Calculated properties

- GaPO4 (space group I-4): DFT-PBEsol lowest optical phonon frequency at Γ (imaginary shown as negative) 127.4 1/cm
- NbTe2, sheet: DFT-PBEsol lowest optical phonon frequency at Γ (imaginary shown as negative) 92.72 1/cm
- omeiite (OsAs$_{2}$) (space group Pnnm), (010) in-plane biaxial strain of +1.5%: DFT (LDA) lowest optical phonon frequency at Γ (imaginary shown as negative) 126.1 1/cm
- InGaAl2O6 (space group R3): DFT-PBE lowest optical phonon frequency at Γ (imaginary shown as negative) 157.6 1/cm, orientationally averaged electronic relative permittivity ε$_{r}$,∞ 3.988, directionally averaged long-wavelength refractive index 1.997, n$_{e}$ − n$_{o}$ -0.045
- fluorite-type nickel disilicide, -3% [110] uniaxial strain, lateral dimensions fixed: PET-MAD-S 1.6 (machine-learned potential) lowest optical phonon frequency at Γ (imaginary shown as negative) 331.1 1/cm
- YGaN$_{2}$ (space group R$\bar{3}$m): DFT-PBEsol lowest optical phonon frequency at Γ (imaginary shown as negative) 89.01 1/cm
- alpha-PtO2 (space group P-3m1), +2.4% biaxial strain in the (0001) plane: PET-MAD-S 1.6+D3(BJ) (machine-learned potential) lowest optical phonon frequency at Γ (imaginary shown as negative) 486.7 1/cm
- CaI2, sheet: DFT-PBEsol lowest optical phonon frequency at Γ (imaginary shown as negative) 67.96 1/cm